First-principles data

crystal, space group, case, theory, remark, result
Bi3BePS4, P-43m, -, revTPSS, doubtful, m_h* (harmonic average over directions) 0.445 m₀
SnHfSe2Te2, -, "2D sheet, both in-plane lattice constants changed by +1.2%", DFT (PBE), -, workfunction 5.58 eV